Q: What does rev-vdW-DF2 give for the elementary step Mo(C6H6)(CO)3* + O* ⟶ Mo(C6H6)(CO)2* + CO2* on O-precovered Mo(110) at 9.1 O per nm² (1.75 nm² of surface per periodic cell) (remark: the barrier may be far too high, as the path may not begin at the reactant's lowest pose)?
A: The d(Mo–C) at the transition state for the bond being cleaved is 3.04 Å, the r(C···O) of the newly forming bond in the transition structure is 1.85 Å, the transition-state imaginary-mode wavenumber with immobile slab atoms, sign dropped is 472 cm-1, the net QTAIM charge on the adsorbate in the transition state is -2.44 e and the ZPE(TS) − ZPE(reactant state) is -0.02 eV.